aluminum nitride, nearest-neighbor Hf_Al–Y_Al pair, charge 0, spin 1/2, about C1 symmetry, nucleus: N with 2 Al at 1.82 to 1.84 Å, 1 Hf at 2.02 Å and 1 Y at 2.19 Å, 2.02 Å from the atom with the most spin by DFT-HSE06 -> isotropic ¹⁴N hyperfine coupling a 1.38 MHz, axial ¹⁴N hyperfine coupling b (A∥ = a + 2b) 1.89 MHz, quadrupole coupling eQVzz/h of ¹⁴N 0.98 MHz, field-gradient asymmetry η 0.36, net spin on the atom (in its Voronoi cell) 0.055 electrons, net s spin on the atom (in its PAW sphere) 0.001 electrons